First-principles data

## Sc-Sn-Bi compound Sc5SnBi4 (space group I4/m)
PET-MAD-S 1.6 (machine-learned potential) results
lowest optical phonon frequency at Γ (imaginary shown as negative): 19.65 1/cm

## iridium silver germanide (IrAgGe2) (space group Pmn21)
MACE-MPA-0 (machine-learned potential) results
lowest optical phonon frequency at Γ (imaginary shown as negative): 60.76 1/cm

## cobalt ruthenium phosphide (CoRuP2) (space group P21/m)
MACE-MPA-0 (machine-learned potential) results
lowest optical phonon frequency at Γ (imaginary shown as negative): 76.28 1/cm

## Co8Au (space group I4/mmm)
r2SCAN results
lowest optical phonon frequency at Γ (imaginary shown as negative): 114.2 1/cm

## Sc-Pt-Al compound ScPt4Al3 (space group R-3m)
MACE-MPA-0 (machine-learned potential) results
lowest optical phonon frequency at Γ (imaginary shown as negative): 53.56 1/cm

## sodium lithium iridium oxide (Na2Li2IrO4) (space group C2/m)
MACE-MPA-0 (machine-learned potential) results
lowest optical phonon frequency at Γ (imaginary shown as negative): 129.2 1/cm

## CsTlTeSe2 (space group C2/m)
PBEsol results
lowest optical phonon frequency at Γ (imaginary shown as negative): 20.55 1/cm

## magnesium tin phosphide (MgSnP) (space group P4/nmm)
SevenNet-0 (machine-learned potential) results
lowest optical phonon frequency at Γ (imaginary shown as negative): 44.43 1/cm

## AlV4C2P (space group P-6m2)
SevenNet-l3i5 (machine-learned potential) results
lowest optical phonon frequency at Γ (imaginary shown as negative): 90.00 1/cm

## Pt4NiCu4 (space group I4/mmm)
EAM (force field) results
lowest optical phonon frequency at Γ (imaginary shown as negative): 84.44 1/cm

## Mo-Pd compound MoPd12 (space group Im-3)
PBEsol results
lowest optical phonon frequency at Γ (imaginary shown as negative): 78.74 1/cm

## scandium bismuth telluride (Sc2BiTe) (space group R-3m)
BEEF-vdW results
lowest optical phonon frequency at Γ (imaginary shown as negative): 97.07 1/cm

## ruthenium zinc oxide (Ru2ZnO6) (space group P42/mnm)
MACE-MPA-0 (machine-learned potential) results
lowest optical phonon frequency at Γ (imaginary shown as negative): 90.70 1/cm

## scandium hafnium phosphide (ScHfP2) (space group R-3m)
PBEsol results
lowest optical phonon frequency at Γ (imaginary shown as negative): 160.0 1/cm

## As2SSe2 (space group R-3m)
rev-vdW-DF2 results
lowest optical phonon frequency at Γ (imaginary shown as negative): 61.26 1/cm

## manganese nickel gold nitride (Mn4NiAuN2) (space group P-6m2)
SevenNet-0 (machine-learned potential) results
lowest optical phonon frequency at Γ (imaginary shown as negative): 45.76 1/cm